We ran ωB97X-D3(BJ) on the gas-phase reaction MoO₂Br₂ + CH₃CH₂OH → MoO₂(CH₃CH₂O)Br + HBr and found that its interatomic distance R(Mo-O) of the newly created bond in the first product is 1.84 angstrom, its Mo-O Mayer BO (bond formed, product 1) is 0.96, its charge on Mo in the first product from Hirshfeld population analysis is 0.90 e, its new H–Br bond length in the second product is 1.42 angstrom and its Mayer bond order between the newly bonded H and Br atoms in the second product is 0.99.
When the transition state of the gas-phase protolysis MoO2(acac)2 + HCOOH → MoO2(HCOO)(acac) + Hacac (singlet path; Hacac: acetylacetone (enol), acac: acetylacetonate) is calculated with ωB97X-D3(BJ), the Mo-O distance (breaking bond) is 2.01 angstrom, the bond order (Mayer) of the Mo–O bond undergoing cleavage is 0.58, the H-O distance (breaking bond) is 1.23 angstrom, the bond order (Mayer) of the H–O bond undergoing cleavage is 0.49, the length of the forming Mo–O bond is 2.20 angstrom and the BO_Mayer(Mo–O) of the forming bond is 0.35.